Calculated properties

DFT-PBEsol predicts that Zr₂PdMn₃Al₂ in P3m1 ((101̄0) biaxial strain, ε = +1.6%) has a magnetic moment of 0.97 μB per atom. hybrid DFT (HSE06) predicts that Ga₂AlN₂P in Imm2 ((010) biaxial strain, ε = +0.5%) has an onset of strong absorption (10 per μm) of 3.830 eV, a reflectance at 589 nm of 20.55 %, a refractive index at 589 nm of 2.658, an extinction coefficient at 589 nm of 0.021, a refractive index at 193 nm of 2.888 and an extinction coefficient at 193 nm of 1.877. r²SCAN+SOC predicts that Mo2SSeTe2 in P3m1 (remark: doubtful: it includes the strain energy of another functional's geometry) has a formation energy of -0.53 eV per atom. DFT (LDA) predicts that HgGaBr₄ in P1̄ (remark: doubtful: it includes the strain energy of another functional's geometry) has a formation energy of -0.94 eV per atom. GLLB-SC predicts that CuCNS in P63mc has a hole mass (harmonic mean over directions) of 0.734 m_e. DFT-PBEsol predicts that Na₂MnSiSe₄ in P4̄ (remark: doubtful: it relaxed to a cell whose proportions differ from the given one's by over 8%) has a volume of 25.5 Å³ per atom. HSE03 predicts that C₁₀Cl₄N₄S₄ in P2₁/c (remark: doubtful) has an electron effective mass of 4.23 electron masses. hybrid DFT (HSE06) predicts that CePd₂Al₃In₅ in Cm ((100) biaxial strain, ε = +1.5%) has a magnetic moment of 0.09 μB per atom. rev-vdW-DF2 predicts that manganese ditelluride in R3̄m has a density of states within about 0.2 eV of the Fermi level of 0.726 states/eV per atom, a spin polarisation near the Fermi level of -17.41 % and a largest spin moment on one atom of 2.927 μB. Measurements on MnTe2 (pyrite, Pa-3) find an ordered moment of 5 μB (for Mn). DFT-PBEsol gives PtFe4Ni3 in C2 (+1.5% uniaxial strain along [100]) a density of states within about 0.2 eV of the Fermi level of 0.952 states/eV per atom, a spin polarisation near the Fermi level of -54.61 %, a largest spin moment on one atom of 2.687 μB, an energy relative to the unstrained cell of 2.127 meV/atom and a uniaxial stress, positive in tension of 3.757 GPa. DSH gives C₁₄H₂₄Si₂ in C2/m a calculated smallest direct gap of 7.729 eV. DFT (r2SCAN) gives BaIrPb in P4/nmm (under 6 GPa pressure) a change in volume of -10.94 %.